Calculated properties

monolayer NbOCl2 in the NbOI2 structure, at +4% biaxial strain, relaxed from a polar start by HSE06 on r²SCAN+rVV10 geometries (remark: not checked against measurements) => in-plane dipole moment per unit area (2D polarization) 224 pC/m, cation effective charge over the full polar displacement 8.3 e
an SnS-type monolayer of GeSe, at +4% strain along the armchair axis with the other axis held, relaxed from a polar start by HSE06 on r²SCAN+rVV10 geometries (remark: not checked against measurements) => in-plane dipole moment per unit area (2D polarization) 505 pC/m, cation effective charge over the full polar displacement 4.2 e